DFT results

crystal; symmetry; system; method; result
SrPt₄B; P6/mmm; Ir incorporated on the Pt sublattice (6-fold site), 1 out of 24; DFT-PBEsol; electronic density of states near the Fermi level (within about 0.4 eV) 0.567 states/eV per atom
LaAl; Cmcm; Ga incorporated on the Al sublattice (10-fold site), 1 out of 16; vdW-DF3-opt1; electronic density of states near the Fermi level (within about 0.4 eV) 0.725 states/eV per atom
Mn₂AuS₄; Fd-3m; neutral Au-on-S antisite, simulation box of 28 atoms; DFT-HSE06; "electronic density of states near the Fermi level (within about 0.4 eV) 0.239 states/eV per atom; electron spin polarization in an energy window around E_F 97.51 %; net magnetic moment of the simulation cell (spin only) 29 Bohr magnetons; maximum atom-resolved spin moment 3.741 Bohr magnetons"
RuRhAlSi; F-43m; neutral Al vacancy, simulation box of 32 atoms; DFT-HSE06; electronic density of states near the Fermi level (within about 0.4 eV) 0.113 states/eV per atom
TaNb₅W₄Mo₄; Amm2; -; DFT-PBEsol; "electronic density of states near the Fermi level (within about 0.4 eV) 0.618 states/eV per atom; isotropic shear modulus μ (Hill approximation) 100.4 GPa; VRH Young's modulus 265.5 GPa; Γ-point frequency of the computational cell's topmost phonon branch 284.6 1/cm; ΔH_mix relative to Ta₃W₂Mo₂ (Fmmm) and Nb₃W₂Mo₂ (Fmmm) 0.199 meV atom⁻¹; ν_H 0.322"
Ti₄RhCo; P4/mmm; neutral Co-on-Ti antisite (next to 4 Co, 1 Rh and 9 Ti), simulation box of 24 atoms; PBEsol+SOC; "electronic density of states near the Fermi level (within about 0.4 eV) 0.980 states/eV per atom; maximum atom-resolved spin moment 0.582 Bohr magnetons; max. abs. orbital moment on a single atom 0.027 Bohr magnetons"
Pd₃Tl₂SeS; R3m; -; DFT-PBEsol; "electronic density of states near the Fermi level (within about 0.4 eV) 0.512 states/eV per atom; isotropic shear modulus μ (Hill approximation) 19.11 GPa; VRH Young's modulus 52.47 GPa; Γ-point frequency of the computational cell's topmost phonon branch 337.5 1/cm; ΔH_mix relative to Pd₃Tl₂Se₂ (R-3m) and Pd₃Tl₂S₂ (R-3m) 0.615 meV atom⁻¹; ν_H 0.373"
HfMoSi₄; P4/mmm; -; DFT (LDA); electronic density of states near the Fermi level (within about 0.4 eV) 0.288 states/eV per atom
CrAg₃S₄; I-42m; Br incorporated on the S sublattice, 1 out of 16; DFT-r2SCAN; "electronic density of states near the Fermi level (within about 0.4 eV) 0.340 states/eV per atom; electron spin polarization in an energy window around E_F 66.39 %; net magnetic moment of the simulation cell (spin only) 5.01 Bohr magnetons; maximum atom-resolved spin moment 2.019 Bohr magnetons"
TaS₄; C2/c; -; rVV10; electronic density of states near the Fermi level (within about 0.4 eV) 0.118 states/eV per atom
MnCu3Te4; P-43m; neutral Cu-on-Mn antisite, 32-atom cell; DFT-PBEsol; "electronic density of states near the Fermi level (within about 0.4 eV) 0.587 states/eV per atom; electron spin polarization in an energy window around E_F 11.55 %; maximum atom-resolved spin moment 3.118 Bohr magnetons"
Au₅Cu₄Ga₂; C2/m; -; DFT-HSE06; electronic density of states near the Fermi level (within about 0.4 eV) 0.225 states/eV per atom